{"formula": "YScCu2Ga2", "sg": "P-3m1", "case": "at 3 GPa", "xc": "r2SCAN+SOC", "electronic density of states near the Fermi level (within about 0.2 eV) [states/eV per atom]": 0.378}